Simulation summary

Task: estimate the B2GP-PLYP-D3(BJ)//ωB97X-D3(BJ) result for the gas-phase dissociation SiEt(OMe) → Si(OMe) + C2H5 (remark: not checked against measurements).
Answer: bond dissociation energy at 0 K 2.87 eV

Task: estimate the ωB97M-V//ωB97X-D3(BJ) result for the loss of OAc from TaCl4(OAc) to give TaCl4 in the gas phase (remark: not checked against measurements).
Answer: bond dissociation energy at 0 K 4.32 eV

Q: What does r2SCAN-D4//ωB97X-D3(BJ) give for the loss of OH from HNO3 to give NO2 in the gas phase (parent molecule: nitric acid) (remark: not checked against measurements)?
A: The bond dissociation energy at 0 K is 2.02 eV.

Task: estimate the r2SCAN-D4//ωB97X-D3(BJ) result for the loss of OH from NiCl(OH) to give NiCl in the gas phase (remark: not checked against measurements).
Answer: bond dissociation energy at 0 K 4.10 eV